Within HSE06-D3(BJ)//r2SCAN+rVV10 with a ωB97M-V cluster correction, the reaction H2Se(g) → SeH* + H* (dissociative adsorption) at the two atoms of one dimer (bare Si and bare Si) on hydrogen-passivated (2×1) reconstruction of the silicon (001) surface, outside the reaction site (2.36 nm² slab cell) (remark: not checked against measurements) is found to have an E_ads of the unreacted molecule (negative = bound) of -0.85 eV and an energy of the product relative to the separated reactants of -2.96 eV. a pair of neutral Ag atoms in vacuum (lowest-lying state found, central collision (b = 0), energy in the centre-of-mass frame) was studied in scalar-relativistic Hartree-Fock (remark: not checked against measurements), where its internuclear separation at closest approach for E = 1 eV equals 2.167 angstrom, its internuclear separation at closest approach for E = 3 eV equals 1.998 angstrom, its internuclear separation at closest approach for E = 10 eV equals 1.758 angstrom, its internuclear separation at closest approach for E = 30 eV equals 1.512 angstrom, its internuclear separation at closest approach for E = 100 eV equals 1.216 angstrom and its internuclear separation at closest approach for E = 300 eV equals 0.952 angstrom. Within rev-vdW-DF2, Mg in place of one Ir atom 0.8 Å below the Si-terminated IrSi(011) surface (axes b < a < c, Mg relaxes off the site) (remark: this method missed its lab check on pure metals) is found to have an E_sub (Mg replacing Ir, solid Mg and Ir as references) of 0.01 eV and a seg. energy (ref. like site at depth 3.5 Å, negative favors this site) of -0.49 eV. Within ωB97M-V//r2SCAN+rVV10, B2H6 adsorbed on bare bixbyite Y2O3(111) (coverage 0.52 per nm², intact) (remark: not checked against measurements; at best metastable, as a reacted form is lower in r2SCAN+rVV10) is found to have an adsorbate binding energy E_b (more negative = stronger binding) of -0.66 eV. Within r2SCAN+rVV10//rev-vdW-DF2, the reaction hfac* → CHC(CF3)O* + CF3CO* on Rh(211) (hfac: hexafluoroacetylacetonate) (remark: not checked against measurements; the slab's lower magnetic state isn't used) is found to have a surface reaction energy ΔE, each adsorbate in its own cell of 0.05 eV. Within PBEsol + Landauer transport, interstitial nitrogen impurity in an asymmetric Σ75 coincidence boundary of fcc copper, (3 -4 0)/(2 -11 10), 52.2° (MLIP stability rank 1/90 (rank 1 most stable), solute coverage 1.04 atoms/nm²) (remark: the same calculation in r2SCAN missed its lab check on pure metals' clean boundaries) is found to have a change in specific resistance relative to the clean grain boundary of 0.104 fΩ m², a resistance-area product of 0.299 fΩ m², a mean electron reflection probability of 25.9 % and a Landauer conductance divided by cross-sectional area of 0.8662 ×10¹⁵ S/m². Within r2SCAN+rVV10, the polar Pca2₁ phase of Hf₀.₅Zr₀.₅O₂ with 6.25 cat.% Sc and compensating vacancies on 1.56% of O sites ((001)-oriented film at -3% epitaxial strain, biaxial, one Hf₁₅Zr₁₅Sc₂O₆₃ special quasirandom structure, uniform switching through the t-phase) (remark: this method missed its lab check; real films switch at far lower fields) is found to have a forward intrinsic coercive field (maximum-slope estimate from the switching path) of 11.8 MV/cm and an intrinsic E_c from the steepest slope of the path (backward) of 11.4 MV/cm. Within r2SCAN with HSE06 band edges, Sb on B's site in BN in F-43m (remark: a further charge may be stable) is found to have an upper limit of the stable charge-state range of 2 e and a q_min (lowest stable charge state) of 0.00 e. Within ωB97M-V//ωB97X-D3(BJ), the electron-impact fragmentation of SiH₂FCl gas into the cation SiHFCl⁺ and the atomic anion H⁻ (remark: not checked against measurements) is found to have a thermodynamic threshold (T = 0 K) of 11.16 eV. a substitutional fluorine impurity (F_O) in amorphous In-Ga-Zn-O of composition In:Ga:Zn = 1:4:1 (O site originally coordinated by Ga (1.91 Å), Zn (1.92 Å) and In (2.44 Å), E_F at the CBM, referenced to ½F₂ and ½O₂) was studied in r2SCAN (remark: a learned potential made the glass; not checked against measurements; one site in one model), where its defect formation energy E^f[X^q] for q = +1 equals -1.12 eV and its defect formation energy E^f[X^q] for q = -1 equals 0.19 eV. Within r2SCAN+rVV10, one Ir atom on free-standing pristine hexagonal bilayer SiO2 (at its deepest site) is found to have a distance from the sheet's mid-plane of 2.37 angstrom, a Bader charge of Ir of -0.22 e, a m_Hirshfeld(Ir) of 0.84 μB, a total magnetization of 1 μB, a shortest Ir–O distance d_min of 2.00 angstrom and a shortest Ir–Si distance d_min of 2.35 angstrom. Within ωB97M-V//PBE0-D3(BJ), the gas-phase reaction Li(OEt) → Li(OH) + C2H4 (remark: not checked against measurements) is found to have an enthalpy of reaction at 298 K of 57.5 kJ/mol, a Gibbs free energy change of the reaction at 298 K and 1 bar of 17 kJ/mol, a Gibbs free energy change of the reaction at 500 K and 1 bar of -12 kJ/mol and a Gibbs free energy change of the reaction at 700 K and 1 bar of -41 kJ/mol. An O atom (bonded to 1 In, 1 Ga and 1 Zn; to 2 In, 1 Ga and 1 Zn without the defect; 3.89 Å from the defect) at an O vacancy holding one H (charge +1; as H on metal; the missing O was bonded to 2 In, 1 Ga and 1 Zn; nearest metals Ga at 1.6 Å, Zn at 2.0 Å, In at 2.2 Å, In at 2.6 Å and Zn at 3.3 Å) in a-InGaZnO₄ (cooling rate 3 K/ps) was studied in r2SCAN (remark: such values missed their lab check; a learned potential made the glass), where its ¹⁷O QCC (C_Q) equals 4.49 MHz and its EFG asymmetry parameter η equals 0.29. Within PBEsol on rescaled r2SCAN geometries, TiN in Fm-3m (remark: not checked against measurements) is found to have a bulk Sharvin conductance per unit area in the [011] direction at 300 K of 1.27 ×10¹⁵ S/m². An O atom (in N2O; bonded to N, and to Si of the surface) of reacted N2O (turned into CH3N2O (with CH3 from the slab, on Si)) on CH₃-terminated α-cristobalite SiO₂(101) (4.9 Si-CH₃/nm²) (areal coverage of 0.61 per square nanometer) was studied in PBEsol ΔSCF on r2SCAN+rVV10 geometries (remark: not checked against measurements; other products may be lower), where its O 1s binding energy shift relative to O bonded to N in gas-phase N₂O equals -4.81 eV. Within LAK on r2SCAN geometries, an In atom (bonded to 5 O at 2.01 to 2.15 Å) in a-InGaZnO (In:Ga:Zn = 3:1:2) (quenched, defect-free, sample ID 1) (remark: such values missed their lab check, which had only other elements; a learned potential made the glass) is found to have a ¹¹⁵In quadrupolar coupling constant C_Q of 130 MHz. An O atom (neighbours Ga at 1.94 Å (which has 5 O), In at 2.01 Å (5 O), In at 2.06 Å (4 O); 3.83 Å from the defect) at interstitial H (charge -1; as H on metal; nearest metals In at 1.9 Å, In at 1.9 Å, In at 2.8 Å, In at 3.0 Å and In at 3.3 Å) in amorphous In-Ga mixed oxide with a molar In-to-Ga ratio of 2:1 was studied in HSE06 ΔSCF on r2SCAN geometries (remark: not checked against measurements; a learned potential made the glass; usually not the lowest form at this charge; includes a lasting rearrangement of the glass; without the cell's charged background, about 0.2 eV higher per unit of positive charge), where its O 1s core-level binding energy shift relative to the O average in the defect-free film equals -0.35 eV. Within HSE06, a Fe substitutional on Zr in baddeleyite (ZrO₂) (charge +2, spin 3, about C1 symmetry, nucleus: Zr with 7 O at 2.04 to 2.28 Å, 3.13 Å from the atom with the most spin) (remark: hardly checked against measurements for such a metal; the isotropic part lacks core polarization) is found to have an axial hyperfine parameter b of ⁹¹Zr (defined by A∥ = a + 2b) of -0.46 MHz. Sr3Al2Si2 in Immm (r2SCAN structure, axes a < b < c) was studied in PBEsol, where its specific Sharvin conductance, (111) plane equals 0.243 ×10¹⁵ S/m². N interstitial in a TiN(111)/amorphous HfO₂/TiN(111) stack containing 5.2 additional O per nm² (1.6 Å from the outermost atomic plane of the electrode at interface 1, 8.6×10¹³ cm⁻²) was studied in PBEsol (remark: one site in one model; the defect moves or rebonds away from this site; includes a wider rearrangement of the stack; the oxide holds a little charge at the Fermi level; only its sign was checked against measurements), where its change in the barrier to electrons at the gate electrode (positive when the effective work function goes up) equals -0.07 eV. Within r2SCAN, Te_As at the As core of the 90° Shockley partial dislocation in GaAs in F-43m (Burgers vector 1/6⟨112⟩, line along ⟨110⟩, glide plane (111), core structure: glide set, with the double-period reconstruction, one defect per 16.0 Å of line) (remark: this method missed its lab check in Si; includes the potential of a charged line, which depends on the cell) is found to have a defect–dislocation binding energy at E_F = E_V + 0.2 eV, positive for attraction of -0.04 eV and a defect–dislocation binding energy at E_F = E_V + 0.82 eV, positive for attraction of 1.47 eV. Within PBEsol, wurtzite AlN with Ca on 16.7% of the cation sites and Ge on 16.7% of the cation sites (stress-free, one quasi-random Al32Ca8Ge8N48 cell, single domain) (remark: not checked against measurements) is found to have an elastic stiffness coefficient c11 (Voigt notation) of 284 GPa, an elastic stiffness coefficient c12 (Voigt notation) of 121 GPa, an elastic stiffness coefficient c13 (Voigt notation) of 99 GPa, an elastic stiffness coefficient c33 (Voigt notation) of 272 GPa and an elastic stiffness coefficient c44 (Voigt notation) of 81 GPa. Within PBEsol on rescaled r2SCAN geometries, a freestanding [100]-oriented nanowire, 1.01 nm in diameter, of W in Im-3m (16 atoms per unit cell) is found to have a DOS at E_F of 0.973 states/(eV atom). Within PBE0-D3(BJ)//ωB97X-D3(BJ), the gas-phase dissociation SiH3(OH) → SiH2(OH) + H (remark: not checked against measurements) is found to have a D_0 of 3.72 eV.